DFT results

1. amorphous HfO2 with 6.7 OH per nm², reaction HfCl4 → HfCl3* + Cl* at a full inhibitor layer of butylamine (bound by BuNH2 + OH* → C4H10N* + H2O; 4.2 per nm²), 1.19 nm² cell: ωB97M-V//r2SCAN+rVV10 (remark: not checked against measurements; one patch of a glass that a learned potential made; other bonds change too) ΔE_rxn (separated reactants → adsorbed products) -2.37 eV
2. neon–nickel neutral-atom pair in isolation, unrestricted formalism, lowest electronic state obtained: scalar-relativistic r2SCAN number of spin-up minus spin-down electrons with the atoms 1 Å apart 0.00, number of spin-up minus spin-down electrons with the atoms 1.1 Å apart 0.00, number of spin-up minus spin-down electrons with the atoms 1.2 Å apart 0.00, number of spin-up minus spin-down electrons with the atoms 1.3 Å apart 0.00, number of spin-up minus spin-down electrons with the atoms 1.4 Å apart 0.00, number of spin-up minus spin-down electrons with the atoms 1.6 Å apart 2
3. gas-phase reaction [WO2Cl2]2 → 2 WO2Cl2: ωB97M-V//PBE0-D3(BJ) (remark: not checked against measurements) dissociation enthalpy (T = 298 K) 60.2 kJ/mol, ΔG (298 K, 1 bar) 2 kJ/mol, ΔG (500 K, 1 bar) -40 kJ/mol, ΔG (700 K, 1 bar) -82 kJ/mol
4. the reaction Ti(N(CH3)2)2(Cp)* → Ti(N(CH3)2)2* + (Cp)* on Al-terminated γ-TiAl(110): RPBE//rev-vdW-DF2 (remark: the saddle has no imaginary mode on a rigid slab; DFT didn't follow the whole path) activation energy from the adsorbed reactant 1.22 eV
5. Ga in place of one Si atom 1.5 Å below the Si-terminated IrSi(011) surface, axes b < a < c: rev-vdW-DF2 h_Ga above the clean-surface top atomic plane -1.60 Å, off-site displacement of Ga 0.12 Å, nearest-neighbor Ga–Ir distance 2.51 Å, nearest-neighbor Ga–Si distance 2.61 Å, atoms-in-molecules (AIM) charge of gallium 0.61 e, largest atomic displacement in the host lattice 0.16 Å
6. Cu(111) with adsorbed CH3N(CH3)CH2C(CH2)O: rev-vdW-DF2 smallest bond length between C of the adsorbate and Cu of the surface 2.23 Å, smallest bond length between O of the adsorbate and Cu of the surface 2.09 Å, smallest bond length between N of the adsorbate and Cu of the surface 2.23 Å, length of the longest C-C bond within the adsorbed species 1.52 Å, length of the C–O bond in the adsorbed state 1.30 Å, length of the C–N bond in the adsorbed state 1.48 Å
7. aqueous half-reaction [MoCl(OH)3(H2O)2] + e⁻ ⇌ [MoCl(OH)3(H2O)2]⁻: r2SCAN-D4/SMD//B3LYP-D4 with no outer waters and a literature proton hydration energy (remark: the same calculation in ωB97M-V/SMD missed its lab check; the method's mean absolute error on like measurements is 0.26 V; a structure keeps a stray imaginary mode) standard half-cell reduction potential versus SHE -1.22 V
8. t-Hf0.5Zr0.5O2 (101) slab in vacuum (P42/nmc, 6 cation layers), indexing basis (a, b, c) = (3.6, 3.6, 5.2) Å, interleaved Hf and Zr planes, 1×2 surface mesh, both faces bare: one-shot HSE06 on r2SCAN+rVV10 orbitals and geometries (remark: this method missed its lab check; the k-mesh can miss a band edge) bulk-referenced ionization potential on the side with the higher vacuum level 8.28 eV, ionization energy (IE) from the bulk VBM to the lower of the two faces' vacuum levels 8.25 eV
9. atomic N adsorbed on bare α-quartz SiO2(0001), closed by siloxane bridges, adsorbate density 0.70 nm^-2: r2SCAN+rVV10 (remark: at best metastable, as a reacted form is lower in r2SCAN+rVV10) E_def(surface) 0.00 eV, interaction energy of the strained adsorbate and surface in the distortion/interaction analysis -0.07 eV, nonlocal dispersion component of E_ads -0.04 eV, ΔZPE_ads 0.01 eV
10. amorphous phase of In-Ga-Zn-O with 4:2:3 cation stoichiometry, O atom (neighbours Zn at 1.89 Å (which has 3 O), Zn at 1.99 Å (4 O), Zn at 2.09 Å (4 O), In at 2.17 Å (5 O); 2.84 Å from the defect) at an O vacancy holding one H (charge +1; as H on metal; the missing O was bonded to 1 In, 1 Ga and 1 Zn; nearest metals Ga at 1.8 Å, In at 2.1 Å, Zn at 2.4 Å, In at 3.2 Å and Zn at 3.3 Å): LAK on r2SCAN geometries (remark: such values missed their lab check; a learned potential made the glass) nuclear quadrupole coupling constant C_Q of ¹⁷O -1.62 MHz, quadrupole asymmetry parameter η 0.71
11. amorphous phase of In-Ga-Zn-O with 2:1:2 cation stoichiometry, Zn atom (bonded to 4 O; 3.95 Å from the defect) at an O vacancy (charge 0; the missing O was bonded to 1 In, 1 Ga and 1 Zn; nearest metals Ga at 1.6 Å, Zn at 1.6 Å, In at 2.0 Å, In at 3.5 Å and Ga at 3.6 Å): HSE06 on r2SCAN geometries (remark: such values missed their lab check; a learned potential made the glass) ⁶⁷Zn quadrupolar coupling constant C_Q 31.0 MHz
12. supported Pd_4 cluster on bare GaN(10-10), adsorption only, no surface reaction: rev-vdW-DF2 (remark: the same calculation in r2SCAN+rVV10 missed its lab check) energy of the heaped or upright form less the flat-lying form 0.25 eV
13. Ru(EtCp)2 adsorbed on Al-terminated RuAl(100) precovered with 14.9 Al per nm², simulation cell of 1.61 nm² in the surface plane: rev-vdW-DF2 (remark: the layer is metastable) sum of net atomic Bader charges over the adsorbate -0.13 e, adsorbate-induced work function change -0.32 eV, ω_max of the adsorbate (harmonic) 3147 cm⁻¹
14. atomic H adsorbed on Al/Ni-terminated NiAl(110) precovered with 5.3 CH3 per nm², simulation cell of 0.94 nm² in the surface plane: RPBE//rev-vdW-DF2 (remark: the same calculation in rev-vdW-DF2 missed its lab check on clean surfaces) energy of formation from H2(g) -0.19 eV, shift in adsorption energy vs. the clean surface (positive if weaker) -0.01 eV
15. amorphous phase of In-Ga-Zn-O with 3:1:1 cation stoichiometry, O atom (bonded to 3 In and 1 Ga; 3.73 Å from the defect) at an O vacancy holding one H (charge -1; as H on metal; the missing O was bonded to 2 In and 2 Zn; nearest metals Ga at 1.6 Å, In at 1.6 Å, Zn at 2.1 Å, Ga at 3.2 Å and Zn at 3.4 Å): r2SCAN (remark: such values missed their lab check; a learned potential made the glass; it may ionize in a larger cell; metals trap two of the electrons, and in HSE06 such forms are almost never as stable as charge +1) nuclear quadrupole coupling constant C_Q of ¹⁷O 3.40 MHz, quadrupole asymmetry parameter η 0.15
16. atomic O adsorbed on fluorinated β-Ga2O3(010), with 2.9 terminal F and 8.7 bridging F per nm², adsorbate density 0.73 nm^-2: rev-vdW-DF2//r2SCAN+rVV10 (remark: not checked against measurements; the surface is metastable, as it has a lower form; a bond of the surface opens) adsorption energy, negative when adsorption is favourable -1.86 eV, adsorption energy per half O2 molecule consumed, free O2 as reference 1.22 eV
17. Al_6 cluster adsorbed on Ti(0001), lowest-energy isomer identified, without surface reaction: RPBE (remark: the same calculation in r2SCAN+rVV10 missed its lab check; a larger cell may hold a lower, longer shape; rests on an intact structure that is metastable against reacting with the surface; the slab's magnetism may be an artefact) energy gain per atom on clustering of isolated adatoms (positive if clustering is favourable) 0.30 eV, ΔE for detaching one adatom to infinite separation on the surface 0.50 eV, per-atom energy with the bulk metal as zero -0.40 eV, cohesive energy per atom of the adsorbed cluster, including its bonding to the surface, vs. free atoms (positive = bound) 3.55 eV, E_4 + E_2 − EN (adsorbed clusters, N the total number of atoms) 0.77 eV, E_3 + E_3 − EN (adsorbed clusters, N the total number of atoms) 0.72 eV
18. SiOCN glass (H atomic fraction 11%, model stoichiometry Si40O40N18C10H14), reaction Si-O + H2O → Si-OH + H-O of one molecule with one Si-O bond, at a representative 1.66 Å Si–O bond, attacked Si coordinated by 2 O, 1 N and 1 C, leaving O by 2 Si, Si–O–Si angle 120°: PBE0-D3(BJ) on r2SCAN+rVV10 geometries (remark: barely checked against measurements; the glass is a bond-switching model; probably about 0.2 eV too low, to judge by coupled cluster on molecules; the attacked bond doesn't fully break) transition state energy ETS (referenced to the free gas and pristine glass) 1.58 eV, activation energy relative to the molecule's lowest-energy state next to the bond 2.00 eV
19. rock salt Ga0.75Sc0.25N with In on 16.7% of the cation sites, stress-free, one quasi-random Ga28Sc12In8N48 cell: LDA (remark: the same calculation in r2SCAN+rVV10 missed its lab check) energy relative to the wurtzite-type (B4) structure 400.6 meV per formula unit
20. PtSi (platinum silicide) (space group #62), free-standing [010] nanowire (d = 0.46 nm), 4 atoms per unit cell, composition Pt2Si2: PBEsol on rescaled r2SCAN geometries (remark: not checked against measurements; the relaxation wasn't fully converged) formation energy per atom relative to the parent bulk crystal at 0 K 1.498 eV/atom, (E − E_bulk)/A at 0 K (A the nominal surface area) 1.85 J m⁻²
21. H interstitial close to the Si(001)/Si4O5N2 interface, 0.4 Å deep in the Si from interface 2, bonds to 1 Si at charge +1 vs. 1 Si at charge -1: TASK (remark: one site in one model; the same calculation in HSE06 missed its lab check) effective U for charge state 0 0.63 eV
22. zinc-blende boron phosphide (space group #216), W_B, 1 × 10^20 defects per cm^3, each with charge +1 and 2 unpaired electrons, no phonon scattering by free carriers: r2SCAN + T-matrix and Boltzmann transport (remark: this method missed its lab check on dopants that give free carriers; leaves out scattering by the defect's spin or reorientation) defect contribution to the mean phonon scattering rate at 1.5 THz 2.2 ns⁻¹, defect contribution to the mean phonon scattering rate at 2 THz 15 ns⁻¹, defect contribution to the mean phonon scattering rate at 3 THz 880 ns⁻¹, defect contribution to the mean phonon scattering rate at 4 THz 64 ns⁻¹, defect contribution to the mean phonon scattering rate at 6 THz 100 ns⁻¹, defect contribution to the mean phonon scattering rate at 8 THz 170 ns⁻¹
23. In2O3 (amorphous), In atom (with a share of the trapped electrons; neighbours O at 2.06, 2.06 and 2.09 Å; nearest metal In at 3.23 Å; 2.96 Å from the defect) at interstitial H (charge -1; as a hydroxyl; nearest metals In at 2.6 Å, In at 2.6 Å, In at 2.8 Å, In at 2.9 Å and In at 3.0 Å): HSE06 ΔSCF on r2SCAN geometries (remark: not checked against measurements; a learned potential made the glass; it may ionize in a larger cell; metals trap two of the electrons, and in HSE06 such forms are almost never as stable as charge +1; includes a lasting rearrangement of the glass; without the cell's charged background, about 0.2 eV higher per unit of positive charge) ΔEB(In 3d) with respect to the pristine-film In average -0.96 eV
24. the reaction CH3CH2CH2* → CH3CHCH2* + H* on Mo(110): harmonic transition-state theory on rev-vdW-DF2 (remark: this method missed its lab check on barriers) log10 of the forward rate coefficient in s⁻¹ at 200 °C 11.5, log10 of the forward rate coefficient in s⁻¹ at 300 °C 11.8, log10 of the forward rate coefficient in s⁻¹ at 400 °C 12.0, log10 of the reverse reaction rate per site in s⁻¹ at unit coverages and 300 °C 6.4